{"formula": "Ag1 Ga1 Pd2", "case": "(110) thin film, about 8 Å thick", "xc": "LDA", "density of states within about 0.2 eV of the Fermi energy [states/eV per atom]": 0.340}
{"formula": "MgRh3In2", "sg": "P-3m1", "xc": "HSE03", "density of states within about 0.2 eV of the Fermi energy [states/eV per atom]": 0.211}
{"formula": "C2 Sb2 Ti3 V1(112̄0) surface", "sg": "P3m1, No. 156", "case": "6.4 Å film", "xc": "HSE06", "density of states within about 0.2 eV of the Fermi energy [states/eV per atom]": 0.339}
{"formula": "Ti4AuGaC2", "sg": "P-6m2", "xc": "HSE06", "density of states within about 0.2 eV of the Fermi energy [states/eV per atom]": 0.507}
{"formula": "B2 C1 Ir2 La1(100) surface", "sg": "I4/mmm, No. 139", "case": "5.8 Å film", "xc": "PBEsol", "density of states within about 0.2 eV of the Fermi energy [states/eV per atom]": 0.418}
{"formula": "ReB2-type RuB₂(101̄0) surface", "sg": "P6₃/mmc, No. 194", "case": "10.0 Å film", "xc": "r²SCAN", "remark": "doubtful", "density of states within about 0.2 eV of the Fermi energy [states/eV per atom]": 0.344}
{"formula": "Mn1 Mo1 V2(110) surface", "sg": "Fm3̄m, No. 225", "case": "6.2 Å film", "xc": "r²SCAN", "remark": "doubtful", "density of states within about 0.2 eV of the Fermi energy [states/eV per atom]": 0.935, "spin polarisation in the vicinity of the Fermi level [%]": -22.89, "maximum atom-resolved spin moment [μ_B]": 3.433}
{"formula": "Ta5W", "sg": "P4/mmm", "case": "(110) surface, 9.2 Å film", "xc": "HSE06", "remark": "doubtful", "density of states within about 0.2 eV of the Fermi energy [states/eV per atom]": 0.622}
{"formula": "ScPd6Ga2", "sg": "C2/m", "case": "(110) surface, 7.7 Å film", "xc": "r2SCAN+D3(BJ)", "density of states within about 0.2 eV of the Fermi energy [states/eV per atom]": 0.489}
{"formula": "Mn5 Ta4 V1(101) surface", "sg": "P4/mmm, No. 123", "case": "11.7 Å film", "xc": "MVS", "density of states within about 0.2 eV of the Fermi energy [states/eV per atom]": 0.620}
{"formula": "Co1 Ni2 Pt1 Si5(112̄0) surface", "sg": "P3m1, No. 156", "case": "3.7 Å film", "xc": "PBEsol", "density of states within about 0.2 eV of the Fermi energy [states/eV per atom]": 0.566, "spin polarisation in the vicinity of the Fermi level [%]": -31.70, "maximum atom-resolved spin moment [μ_B]": 0.955}
{"formula": "Al1 La1 Mg1 Y1", "case": "(110) thin film, about 8 Å thick, with Ce for the outermost La", "xc": "PBEsol", "remark": "doubtful", "density of states within about 0.2 eV of the Fermi energy [states/eV per atom]": 2.220}
{"formula": "Ag1 Au1 Sb1(110) surface", "sg": "F4̄3m, No. 216", "case": "4.5 Å film", "xc": "MGGAC", "density of states within about 0.2 eV of the Fermi energy [states/eV per atom]": 0.531}
{"formula": "Nb4W3Mo2", "sg": "P-3m1", "case": "(10-10) surface, 3.9 Å film", "xc": "r²SCAN", "density of states within about 0.2 eV of the Fermi energy [states/eV per atom]": 1.001}
{"formula": "Cu1 Mo4 Nb5", "sg": "P4/mmm, No. 123", "xc": "r²SCAN", "density of states within about 0.2 eV of the Fermi energy [states/eV per atom]": 0.725}
{"formula": "Mo2 Si8 V1 W1(010) surface", "sg": "Cmm2, No. 35", "case": "3.9 Å film", "xc": "r2SCAN+rVV10+SOC", "density of states within about 0.2 eV of the Fermi energy [states/eV per atom]": 1.049}
{"formula": "Mg2 Ru2 Sn1", "case": "(100) thin film, about 10 Å thick (on the ordered crystal's own axes), with Cd for the outermost Mg", "xc": "LDA", "density of states within about 0.2 eV of the Fermi energy [states/eV per atom]": 0.948, "maximum atom-resolved spin moment [μ_B]": 0.000}
{"formula": "B1 C1 U1(100) surface", "sg": "Cmcm, No. 63", "case": "3.6 Å film", "xc": "r2SCAN+SOC", "density of states within about 0.2 eV of the Fermi energy [states/eV per atom]": 1.916}
{"formula": "Au1 Mg4 Pd3", "sg": "R3̄m, No. 166", "xc": "r2SCAN+D3(BJ)-ATM", "density of states within about 0.2 eV of the Fermi energy [states/eV per atom]": 0.317}
{"formula": "Ir1 La1(101̄0) surface", "sg": "P6₃/mmc, No. 194", "case": "3.8 Å film", "xc": "HSE06", "density of states within about 0.2 eV of the Fermi energy [states/eV per atom]": 0.596}
{"formula": "Ag1 Al1 Zr1(112̄0) surface", "sg": "P6₃/mmc, No. 194", "case": "9.1 Å film", "xc": "PBEsol", "density of states within about 0.2 eV of the Fermi energy [states/eV per atom]": 0.954}
{"formula": "Ba1 Fe1 Mn1 P2", "case": "(100) thin film, about 8 Å thick, with Co for the outermost Mn", "xc": "vdW-DF2", "density of states within about 0.2 eV of the Fermi energy [states/eV per atom]": 0.606, "spin polarisation in the vicinity of the Fermi level [%]": 2.03, "maximum atom-resolved spin moment [μ_B]": 1.885}
{"formula": "Bi1 P1 Ti2(112̄0) surface", "sg": "P6₃/mmc, No. 194", "case": "9.1 Å film", "xc": "HSE06", "density of states within about 0.2 eV of the Fermi energy [states/eV per atom]": 0.320}
{"formula": "Ga3 Ir2 Rh1 Zr3(101̄0) surface", "sg": "P6̄2m, No. 189", "case": "12.4 Å film", "xc": "r²SCAN", "density of states within about 0.2 eV of the Fermi energy [states/eV per atom]": 0.531}
{"formula": "Bi1 Pt2 Sn1", "case": "(001) thin film, about 15 Å thick ({10-10} on the underlying hexagonal axes), with P for the outermost Bi", "xc": "N12", "remark": "doubtful", "density of states within about 0.2 eV of the Fermi energy [states/eV per atom]": 0.567}
{"formula": "Al2 Mg7 Zn2(100) surface", "sg": "C2/m, No. 12", "case": "10.6 Å film", "xc": "r2SCAN+rVV10", "density of states within about 0.2 eV of the Fermi energy [states/eV per atom]": 0.394}
{"formula": "NbMo6", "sg": "R-3", "case": "(10-10) surface, 3.4 Å film", "xc": "HSE06", "density of states within about 0.2 eV of the Fermi energy [states/eV per atom]": 0.911}
{"formula": "Ge1 Hf6 Sn2", "case": "(101̄0) thin film, about 13 Å thick (on the ordered crystal's own axes)", "xc": "SCAN+rVV10", "density of states within about 0.2 eV of the Fermi energy [states/eV per atom]": 0.763}
{"formula": "Al2 Co2 Ni3(100) surface", "sg": "C2/m, No. 12", "case": "7.5 Å film", "xc": "PBEsol", "density of states within about 0.2 eV of the Fermi energy [states/eV per atom]": 1.094, "spin polarisation in the vicinity of the Fermi level [%]": -53.41, "maximum atom-resolved spin moment [μ_B]": 1.561}
{"formula": "Co1 Ni2 Pt2 Si4", "case": "(112̄0) thin film, about 8 Å thick", "xc": "N12", "density of states within about 0.2 eV of the Fermi energy [states/eV per atom]": 0.649}
{"formula": "Ni1 Se1", "case": "(110) thin film, about 9 Å thick", "xc": "PBEsol", "density of states within about 0.2 eV of the Fermi energy [states/eV per atom]": 0.868}
{"formula": "BaPtIn3", "sg": "P4/nmm", "xc": "vdW-DF3-opt1", "remark": "doubtful", "density of states within about 0.2 eV of the Fermi energy [states/eV per atom]": 0.610}